When ZnInGaSe3Te (P1) (+1.2% uniaxial strain along [100]) is calculated with r²SCAN, the hole effective mass mh* harmonically averaged over directions is 0.333 m0, the strain energy is 0.353 meV atom⁻¹ and the σ_uniaxial (tensile > 0) is 0.398 GPa.

We ran LDA on trigonal Li2AgF3 (P-3m1) (6 GPa) (remark: doubtful) and found that its hole effective mass mh* harmonically averaged over directions is 1.770 m0.

When orthorhombic Ga4AlAs3Sb2 (Imm2) (2 GPa) is calculated with PBEsol, the hole effective mass mh* harmonically averaged over directions is 0.078 m0.

We ran MS-PBEl on cubic Ba2SrMoO6 (Fm-3m) (remark: doubtful) and found that its hole effective mass mh* harmonically averaged over directions is 2.018 m0.

We ran LDA on orthorhombic LiTiNO (Pmmn) and found that its hole effective mass mh* harmonically averaged over directions is 0.377 m0.

We ran vdW-DF-cx on orthorhombic Y4S3O4 (Amm2) and found that its hole effective mass mh* harmonically averaged over directions is 0.888 m0.

We ran r2SCAN+D3(BJ) on C3H5N3O8 (Cmc21) (-0.5% biaxial strain in the (001) plane) (remark: doubtful) and found that its hole effective mass mh* harmonically averaged over directions is 5.915 m0.

We ran r²SCAN on cubic Lu2Pt2O7 (Fd-3m) and found that its hole effective mass mh* harmonically averaged over directions is 1.416 m0 and its median optical excitation energy is 5.770 eV.